Calculated properties

Calculations on the reaction NH3(g) + CH3* → NH2* + CH4(g) (exchange with a surface group; the molecule's H atom bonds to the surface group's C atom, and the rest of the molecule stays on the surface) at a surface Ga atom on otherwise hydrogen-terminated GaN(0001) surface with one substitutional aluminum atom on the nearest same-sublattice top-layer site not bonded to the reaction site (three out of four top-layer atoms carry H, as does an Ga next to the site, 1.05 nm² simulation cell) with RPBE//r2SCAN+rVV10 (remark: not checked against measurements) yield an adsorption energy before reaction (negative if bound) of -1.19 eV, a reaction energy (from the separated reactants to the separated products) of -0.69 eV and a reaction energy (from the separated reactants to the adsorbed products, before desorption) of -0.03 eV.
With hybrid DFT (HSE06), we obtain for a substitutional Cl atom in C (Fd-3m) (charge +2, spin 1/2, about C3v symmetry, nucleus: C with 3 C at 1.48 Å and 1 Cl at 2.05 Å, with the most spin) an isotropic ¹³C hyperfine coupling a of 131 MHz, an axial ¹³C hyperfine coupling b (A∥ = a + 2b) of 72.1 MHz, a net spin on the atom (in its Voronoi cell) of 0.582 electrons, a net s spin on the atom (in its PAW sphere) of 0.031 electrons and a net p spin on the atom (in its PAW sphere) of 0.390 electrons.
With PBEsol + Boltzmann transport, we obtain for the Mo/Si-terminated (100) surface of A15 Mo3Si with one Cl adatom per cell (surface cell area 95 Å²) (remark: the same calculation in r2SCAN missed its lab check on pure metals) a diffuseness 1 - p of electron scattering (share of drift momentum lost, 0 if specular) of 0.345, an added resistivity times thickness per surface of a thick film (averaged over current directions) of 6.85 μΩ cm nm, an added resistivity times thickness per surface of a thick film (current along the less resistive of two perpendicular surface axes) of 6.73 μΩ cm nm, an added resistivity times thickness per surface of a thick film (current along the more resistive of two perpendicular surface axes) of 6.97 μΩ cm nm, a diffuse-scattering cross-section per defect of 21.6 Å² and a rise in resistivity times thickness over the clean surface's, scaled to one defect per nm² of 4.28 μΩ cm nm.
Calculations on octylphosphonic acid adsorbed on clean (100) surface of TiN (supercell area of 1.78 nm²) with transition-state theory on rev-vdW-DF2//r2SCAN+rVV10 (remark: not checked against measurements; crowded by its periodic images; the adsorbed molecule has all but reacted) yield a Arrhenius activation energy of molecular desorption (250 °C) of 1.74 eV, a log10 of the rate constant of molecular desorption in s⁻¹ (150 °C) of 2.1, a log10 of the rate constant of molecular desorption in s⁻¹ (250 °C) of 6.1, a log10 of the rate constant of molecular desorption in s⁻¹ (350 °C) of 8.8 and a log10 of the rate constant of molecular desorption in s⁻¹ (450 °C) of 10.7.